First-principles data

gaseous SnCl3(StBu)
functional: PBE0-D3(BJ)
closest Sn-Cl separation between the central atom and its ligands: 2.304 Å
longest Sn-Cl bond length, centre to ligand: 2.316 Å
distance from the central Sn to the ligand S atom: 2.356 Å
IAO net atomic charge on the central tin atom: 1.18 e
central-atom Sn charge from Bader charge analysis: 1.92 e

gaseous SnCl3(OCH2CF3)⁺, doublet, cation of: trichloro(2,2,2-trifluoroethoxo)tin
functional: ωB97X-D3(BJ)
shortest centre–ligand Sn–Cl bond distance: 2.237 Å
longest centre–ligand distance r_max(Sn–Cl): 2.250 Å
R_Sn–O: 2.127 Å
minimum Cl-Sn-Cl angle: 117 °
maximum Cl–Sn–Cl valence angle: 118 °
Cl–Sn–O angle: 100 °

gaseous SnCl3(NH2), name: amidotrichlorotin
functional: ωB97X-D3(BJ)
shortest centre–ligand Sn–Cl bond distance: 2.284 Å
longest centre–ligand distance r_max(Sn–Cl): 2.297 Å
R_Sn–N: 1.986 Å
minimum Cl-Sn-Cl angle: 107 °
maximum Cl–Sn–Cl valence angle: 110 °
minimum bond angle θ(Cl–Sn–N): 108 °

gaseous SnCl2(SMe2), name: dichloro(dimethyl sulfide)tin
functional: ωB97X-D3(BJ)
shortest centre–ligand Sn–Cl bond distance: 2.393 Å
longest centre–ligand distance r_max(Sn–Cl): 2.408 Å
R_Sn–S: 2.708 Å
Cl–Sn–Cl valence angle: 97 °
minimum bond angle θ(Cl–Sn–S): 86 °
largest Cl–Sn–S bond angle: 88 °

gaseous SnCl3(dmae), dmae: 2-dimethylaminoethoxo
functional: PBE0-D3(BJ)
closest Sn-Cl separation between the central atom and its ligands: 2.328 Å
longest Sn-Cl bond length, centre to ligand: 2.345 Å
distance from the central Sn to the ligand O atom: 1.973 Å
distance from the central Sn to the ligand N atom: 2.382 Å
IAO net atomic charge on the central tin atom: 1.39 e
central-atom Sn charge from Bader charge analysis: 2.19 e

gaseous SnCl2(OtBu), name: (tert-butoxo)dichlorotin
functional: ωB97X-D3(BJ)
shortest centre–ligand Sn–Cl bond distance: 2.320 Å
longest centre–ligand distance r_max(Sn–Cl): 2.341 Å
R_Sn–O: 1.949 Å
Cl–Sn–Cl valence angle: 107 °
minimum bond angle θ(Cl–Sn–O): 103 °
largest Cl–Sn–O bond angle: 110 °

gaseous SnCl3(OEt)⁻, doublet, anion of: trichloro(ethoxo)tin
functional: ωB97X-D3(BJ)
shortest centre–ligand Sn–Cl bond distance: 2.415 Å
longest centre–ligand distance r_max(Sn–Cl): 2.512 Å
R_Sn–O: 1.981 Å
minimum Cl-Sn-Cl angle: 103 °
maximum Cl–Sn–Cl valence angle: 147 °
minimum bond angle θ(Cl–Sn–O): 94 °

gaseous SnCl3(OCH2CF3), name: trichloro(2,2,2-trifluoroethoxo)tin
functional: ωB97X-D3(BJ)
shortest centre–ligand Sn–Cl bond distance: 2.272 Å
longest centre–ligand distance r_max(Sn–Cl): 2.282 Å
R_Sn–O: 1.940 Å
minimum Cl-Sn-Cl angle: 108 °
maximum Cl–Sn–Cl valence angle: 112 °
minimum bond angle θ(Cl–Sn–O): 105 °

gaseous SnCl3(dmae)⁻, doublet, anion of: trichloro(2-dimethylaminoethoxo)tin
functional: ωB97X-D3(BJ)
shortest centre–ligand Sn–Cl bond distance: 2.420 Å
longest centre–ligand distance r_max(Sn–Cl): 2.552 Å
R_Sn–O: 2.000 Å
R_Sn–N: 2.654 Å
minimum Cl-Sn-Cl angle: 96 °
maximum Cl–Sn–Cl valence angle: 160 °

gaseous SnCl3(OEt)
functional: PBE0-D3(BJ)
closest Sn-Cl separation between the central atom and its ligands: 2.288 Å
longest Sn-Cl bond length, centre to ligand: 2.299 Å
distance from the central Sn to the ligand O atom: 1.933 Å
IAO net atomic charge on the central tin atom: 1.44 e
central-atom Sn charge from Bader charge analysis: 2.17 e

gaseous SnCl2(SMe2)⁻, doublet, in loosely held pieces, anion of: dichloro(dimethyl sulfide)tin
functional: ωB97X-D3(BJ)
Sn-Cl distance (min.): 2.485 Å
R_Sn–S: 5.476 Å